Computed values

formula & functional & Hf–S internuclear separation for the new bond in the first-listed product [Å] & Mayer bond order between the newly bonded Hf and S atoms in the first product & Hirshfeld partial charge on the Hf atom of the first product [e] & d(H–F) of the new bond in the second product [Å] & Mayer bond index for the H-F bond formed in the second product \\
\hline
the gas-phase protolysis HfF4 + CH3SH → Hf(CH3S)F3 + HF & ωB97X-D3(BJ) & 2.40 & 1.11 & 0.87 & 0.93 & 0.97 \\